First-principles data

Formula; Case; Method; Remark; Result
dissociation of SiH3OC(CH3)(CHC(CH3)(O))* into acac* and SiH3* on Ru/Si-terminated RuSi(110) (CsCl structure); acac: acetylacetonate; harmonic transition-state theory on optB88-vdW//rev-vdW-DF2; "the same calculation in rev-vdW-DF2 missed its lab check on barriers; it probably has a faster way to split"; "base-10 logarithm of the per-site reverse rate constant in s⁻¹ at 300 °C and unit coverages 6.2; log₁₀ of the surface reaction probability per collision from the gas phase at 300 °C 0.0"
the reaction MoO2I* → MoOI* + O* on Mo(110); -; harmonic transition-state theory on RPBE//rev-vdW-DF2; "the saddle has no imaginary mode on a rigid slab; an earlier saddle may be higher"; base-10 logarithm of the per-site reverse rate constant in s⁻¹ at 300 °C and unit coverages 6.6
O3* → O2* + O* on Ru(0001) precovered with 5.9 O/nm²; cell cross-section 1.02 nm^2; harmonic transition-state theory on optB88-vdW//rev-vdW-DF2; "the same calculation in rev-vdW-DF2 missed its lab check on clean surfaces' barriers; no saddle, as the path falls straight to the products; may be too fast, as any rise to the separated fragments isn't counted; a reactant or product has no intact minimum"; base-10 logarithm of the per-site reverse rate constant in s⁻¹ at 300 °C and unit coverages -7.8
H transfer from adsorbed N2H4 to adsorbed acac, giving Hacac* + NH2NH*, on Rh(111); Hacac: acetylacetone (enol), acac: acetylacetonate; harmonic transition-state theory on RPBE//rev-vdW-DF2; -; base-10 logarithm of the per-site reverse rate constant in s⁻¹ at 300 °C and unit coverages 8.8
surface reaction Ti(CH3CH(CH2)CH3)I3(ads) + H(ads) → TiI3(ads) + CH3CH(CH3)CH3(ads) on aluminum-terminated Al3Ti(110); -; harmonic transition-state theory on r2SCAN+rVV10//rev-vdW-DF2; "the same calculation in rev-vdW-DF2 missed its lab check on barriers; the path may rise further; only an estimate, as no saddle converged"; base-10 logarithm of the per-site reverse rate constant in s⁻¹ at 300 °C and unit coverages -0.4
reaction Al(CH3CH(CH2)CH3)(Cp)* → Al(CH3CH(CH2)CH3)* + (Cp)* on Al-terminated θ-CuAl2(001); -; harmonic transition-state theory on rev-vdW-DF2; "this method missed its lab check on barriers; the path may not begin at the reactant's pose; no saddle was found on the path"; base-10 logarithm of the per-site reverse rate constant in s⁻¹ at 300 °C and unit coverages 10.0
*AlH2Cl → *AlHCl + *H on the Al/Rh-terminated RhAl(110) facet; -; harmonic transition-state theory on r2SCAN+rVV10//rev-vdW-DF2; "the same calculation in rev-vdW-DF2 missed its lab check on barriers; a bond is so stretched that an adsorbate may be little more than its pieces; an earlier saddle may be higher"; base-10 logarithm of the per-site reverse rate constant in s⁻¹ at 300 °C and unit coverages 11.9
dissociation of adsorbed SiClN(C(CH3)(NCH(CH3)2))(CH(CH3)2) into adsorbed iPr-amd and adsorbed SiCl on Ni/Si-terminated NiSi(111); iPr-amd: N,N'-diisopropylacetamidinate; harmonic transition-state theory on rev-vdW-DF2; this method missed its lab check on barriers; base-10 logarithm of the per-site reverse rate constant in s⁻¹ at 300 °C and unit coverages -0.5